r²SCAN run on Cu3Au-type TiPt3 (remark: doubtful: the average over energy may be far from the value at the Fermi level itself, and can even change the other way) finished: density of states within about 0.2 eV of the Fermi energy = 0.350 states/eV per atom
PBEsol run on TiBiFe2O6 (space group C2/m) (remark: not the ground state) finished: crystal density = 6.423 g/cm³, avg. NN distance r_NN = 1.846 Å, cell parameter a = 6.605 Å, lattice parameter b = 6.180 Å, c lattice constant = 6.605 Å, β (conventional cell) = 117.0 °